DFT results

Within DFT-r2SCAN, Ba$_{9}$Al$_{4}$ intermetallic [I4/m] is found to have a worst-axis resistivity scaling figure of merit ρ$_{0}$ × λ of 46.3 ×10⁻¹⁶ Ω m² and a charge-current spin polarization P$_{j}$ of -3 %.
the scandium titanium tin carbide Sc$_{4}$Ti$_{2}$Sn$_{3}$C$_{3}$ [C2/c] was studied in DFT-r2SCAN, where its worst-axis resistivity scaling figure of merit ρ$_{0}$ × λ equals 85.0 ×10⁻¹⁶ Ω m².
Within DFT-r2SCAN, Y$_{6}$CP$_{2}$Se$_{3}$ [C2/m] is found to have a worst-axis resistivity scaling figure of merit ρ$_{0}$ × λ of 29.9 ×10⁻¹⁶ Ω m².
the titanium niobium carbide Ti$_{3}$NbC$_{4}$ [Cmmm] was studied in DFT-r2SCAN, where its worst-axis resistivity scaling figure of merit ρ$_{0}$ × λ equals 12.8 ×10⁻¹⁶ Ω m².
Within DFT-r2SCAN, Nb2MoRh9 [P4/mmm] is found to have a worst-axis resistivity scaling figure of merit ρ$_{0}$ × λ of 12.0 ×10⁻¹⁶ Ω m².
Sr$_{3}$Au$_{11}$ intermetallic [Immm] was studied in DFT-r2SCAN, where its worst-axis resistivity scaling figure of merit ρ$_{0}$ × λ equals 33.2 ×10⁻¹⁶ Ω m².
Ca₂Pt₆ZnB [R-3m, No. 166] was studied in DFT-r2SCAN, where its worst-axis resistivity scaling figure of merit ρ$_{0}$ × λ equals 24.8 ×10⁻¹⁶ Ω m².
Within DFT-r2SCAN, La2Au3Zn4Al [P-4m2] is found to have a worst-axis resistivity scaling figure of merit ρ$_{0}$ × λ of 25.7 ×10⁻¹⁶ Ω m².